We ran r²SCAN on CaAuAs (F-43m) (temperature: 300, doping: 20) and found that its conductivity mass with 10²⁰ electrons per cm³ at 300 K is 0.24 mₑ, its complexity factor with 10²⁰ electrons per cm³ at 300 K is 7.8, its peak power factor with electrons at 300 K for 10 fs along the best axis is 16.5 μW/(cm K²), its conductivity mass with 10²⁰ holes per cm³ at 300 K is 0.32 mₑ and its complexity factor with 10²⁰ holes per cm³ at 300 K is 1.2.
We ran r²SCAN on HgO (F-43m) (temperature: 300, doping: 20) and found that its conductivity mass with 10²⁰ electrons per cm³ at 300 K is 1.48 mₑ, its complexity factor with 10²⁰ electrons per cm³ at 300 K is 2.6, its peak power factor with electrons at 300 K for 10 fs along the best axis is 11.7 μW/(cm K²), its conductivity mass with 10²⁰ holes per cm³ at 300 K is 1.92 mₑ, its complexity factor with 10²⁰ holes per cm³ at 300 K is 3.7 and its peak power factor with holes at 300 K for 10 fs along the best axis is 19.1 μW/(cm K²).
When BrClHf₂ (R3m, no. 160) (temperature: 300, doping: 20) is calculated with GGA-PBE, the conductivity mass with 10²⁰ electrons per cm³ at 300 K is 1.03 mₑ, the complexity factor with 10²⁰ electrons per cm³ at 300 K is 5.3, the peak power factor with electrons at 300 K for 10 fs along the best axis is 23.8 μW/(cm K²), the conductivity mass with 10²⁰ holes per cm³ at 300 K is 1.00 mₑ and the complexity factor with 10²⁰ holes per cm³ at 300 K is 1.5.
When NbRu₂Tb (Fm3̄m, no. 225) (temperature: 300, doping: 20) is calculated with r²SCAN (remark: 4f levels left out), the conductivity mass with 10²⁰ electrons per cm³ at 300 K is 0.15 mₑ, the complexity factor with 10²⁰ electrons per cm³ at 300 K is 22.7, the conductivity mass with 10²⁰ holes per cm³ at 300 K is 0.22 mₑ and the complexity factor with 10²⁰ holes per cm³ at 300 K is 16.9.